compound & space group & system & method & remark & highest-frequency Γ mode without LO–TO splitting [cm-1] \\
\hline
Mo2Ru2CoIrSi6 & Fmm2 & +1.2% shear strain between [010] and [001] & PBEsol & without LO-TO splitting & 378 \\
Sc2ZrRu3Si3 & Amm2 & - & PBEsol & without LO-TO splitting & 408 \\